Computed values

Calculations on the (11-20) FeIr2Pd surface (space group R3m, No. 160) (6.7 Å thick layer) with PBEsol yield a surface energy γ of 2.77 J/m^2. With HSE06, we obtain for the (100) SrGaN surface (space group P4/nmm, No. 129) (13.2 Å thick layer) (remark: doubtful: it includes the strain energy of another functional's geometry) a surface energy γ of 0.90 J/m^2.